zinc-blende InP (F-43m), vacancy on In's site, charge -3, no free-carrier scattering, 1e20 defects/cm³, 300 K, relaxation-time approximation; r2SCAN + T-matrix and Boltzmann transport (remark: this method missed its lab check on dopants that give free carriers; the defect's scattering is probably a little low; the change in the bonds probably reaches beyond the atoms calculated; a lower structure may have been missed; this charge state may not be the stable one); phonon frequency (below which 50% of the heat is carried) 0.76 THz; phonon mean free path (below which 50% of the heat is carried) 660 nm